First-principles data

- gaseous [(LiH)2]⁻, doublet, rearranged, anion of: lithium hydride dimer: ωB97X-D3(BJ) (remark: the ion is at best metastable) r(Li-Li) 3.378 angstrom, distance between the closest pair of lithium and hydrogen atoms 1.673 angstrom